Formula & Case & Functional & Remark & Second-order elastic constant C44 [GPa] & Second-order elastic constant C55 [GPa] & Second-order elastic constant C66 [GPa] \\
\hline
Hf0.5Zr0.5O2:Ga (Pca2₁, 6.25% cation-site substitution, 1.56% of O sites vacant for charge balance) & film orientation (001), biaxial strain +1%, alloy model: one Hf15Zr15Ga2O63 SQS, domain state: single, tensor axes: 1 = long axis, 3 = P direction from the fluorite reference & GGA-PBEsol & not checked against measurements & 70 & 57 & 92 \\
Hf0.5Zr0.5O2:Sc (Pca2₁, 6.25% cation-site substitution, 1.56% of O sites vacant for charge balance) & film orientation (001), biaxial strain +3%, alloy model: one Hf15Zr15Sc2O63 SQS, domain state: single, tensor axes: 1 = long axis, 3 = P direction from the fluorite reference & GGA-PBEsol & not checked against measurements & 72 & 48 & 81 \\
polar orthorhombic (Pca21) HfO2 with Ce on 6.25% of the cation sites & (111) film at +1% biaxial strain, one quasi-random Hf30Ce2O64 cell, single domain, axis 1 the long one and 3 along the polarization as counted from fluorite & r²SCAN & not checked against measurements & 90 & 77 & 120 \\
polar orthorhombic (Pca21) Hf0.5Zr0.5O2 with uncompensated vacancies on 1.56% of the O sites & (001) film at 0% biaxial strain, one quasi-random Hf16Zr16O63 cell, single domain, axis 1 the long one and 3 along the polarization as counted from fluorite & DFT-LDA & not checked against measurements & 91 & 98 & 138 \\
polar orthorhombic (Pca21) Hf0.5Zr0.5O2 with Al on 6.25% of the cation sites, Gd on 6.25% of the cation sites and compensating vacancies on 3.12% of the O sites & stress-free, one quasi-random Hf14Zr14Al2Gd2O62 cell, single domain, axis 1 the long one and 3 along the polarization as counted from fluorite & r²SCAN & not checked against measurements & 56 & 52 & 86 \\
polar orthorhombic ZrO2 with Ti substituting for 12.5% of the cations & film orientation (111), biaxial strain 0%, alloy model: one Zr28Ti4O64 SQS, domain state: single, tensor axes: 1 = long axis, 3 = P direction from the fluorite reference & r2SCAN+rVV10 & not checked against measurements & 80 & 70 & 114 \\
cation–anion codoped Pca2₁ ZrO2 (V on 12.5% of cation sites, N on 6.25% of anion sites) & unstressed, one Zr28V4O60N4 special quasi-random structure, single-domain, long axis labelled 1, positive 3 along the polarization relative to the fluorite parent phase & r²SCAN & not checked against measurements; the polar phase is strongly distorted; a more distorted form of the stress-free polar phase is lower & 69 & 38 & 77 \\
polar orthorhombic (space group No. 29) HfO2 co-substituted with La (6.25% of cation sites) and Al (6.25% of cation sites) plus compensating O-site vacancies (3.12% of O sites) & unstressed, one Hf28La2Al2O62 special quasi-random structure, single-domain, long axis labelled 1, positive 3 along the polarization relative to the fluorite parent phase & GGA-PBEsol & not checked against measurements; the polar phase is strongly distorted & 63 & 52 & 79 \\
polar orthorhombic (Pca21) Hf0.5Zr0.5O2 with Gd on 3.12% of the cation sites and Ta on 3.12% of the cation sites & stress-free, one quasi-random Hf15Zr15GdTaO64 cell, single domain, axis 1 the long one and 3 along the polarization as counted from fluorite & r2SCAN+rVV10 & not checked against measurements & 92 & 92 & 132 \\
polar orthorhombic (Pca21) HfO2 with Sn on 18.8% of the cation sites & stress-free, one quasi-random Hf26Sn6O64 cell, single domain, axis 1 the long one and 3 along the polarization as counted from fluorite & DFT-LDA & not checked against measurements & 93 & 85 & 133 \\
Si-doped, O-deficient polar orthorhombic Pca2_1 Hf0.5Zr0.5O2 with Si on 3.12% of cation sites and uncompensated vacancies on 1.56% of O sites & unstressed, one Zr16Hf15SiO63 special quasi-random structure, single-domain, long axis labelled 1, positive 3 along the polarization relative to the fluorite parent phase & r2SCAN+rVV10 & not checked against measurements & 87 & 89 & 120 \\
ZrO2:Sc (Pca2₁, 6.25% cation-site substitution, 1.56% of O sites vacant for charge balance) & film orientation (001), biaxial strain -3%, alloy model: one Zr30Sc2O63 SQS, domain state: single, tensor axes: 1 = long axis, 3 = P direction from the fluorite reference & GGA-PBEsol & not checked against measurements & 77 & 91 & 132 \\
Sc/Ta co-substituted Pca2₁ ZrO2 (Sc on 3.12% of cation sites, Ta on 3.12% of cation sites) & unstressed, one Zr30ScTaO64 special quasi-random structure, single-domain, long axis labelled 1, positive 3 along the polarization relative to the fluorite parent phase & DFT-LDA & not checked against measurements & 87 & 93 & 131 \\
ZrO2, polar orthorhombic phase (Pca21) & stress-free, single domain, axis 1 the long one and 3 along the polarization as counted from fluorite & r2SCAN+rVV10 & not checked against measurements & 88 & 91 & 127 \\